Computed values

At the DFT-r2SCAN level, an O atom (bonded to 1 In, 1 Ga and 1 Zn; 2.52 Å from the defect) at interstitial H (charge +1; as a hydroxyl; nearest metals Ga at 2.4 Å, Zn at 2.5 Å, Zn at 2.7 Å, Zn at 2.8 Å and Ga at 2.9 Å) in amorphous form of InGaZnO₄ (remark: such values missed their lab check; a learned potential made the glass; includes a lasting rearrangement of the glass) shows a ¹⁷O quadrupolar coupling constant C_Q of 5.35 MHz and an EFG asymmetry parameter η of 0.23.
At the HSE06-D3(BJ)//r2SCAN+rVV10 level, the etch step (*Ge)Si(OH)3 + H2O(g) → *GeH + Si(OH)4(g) (H2O breaking the last Si-Ge back bond; once the site has reacted with 2 H2O) on H-terminated Si₀.₅Ge₀.₅(100)-(2×1) with one H per dimer atom (at the Si that starts bonded to O at 1.63, O at 1.64, O at 1.64 and Ge at 2.39 Å, whose 2.39 Å bond breaks, 1.22 nm² cell) (remark: not checked against measurements; may include the relief of strain in an etched pit; one random arrangement of the alloy) shows a ΣE(isolated products) − ΣE(isolated reactants) of -0.70 eV, a reaction energy from separated reactants to adsorbed products of -1.16 eV and a desorption energy of the gas-phase product of 0.46 eV.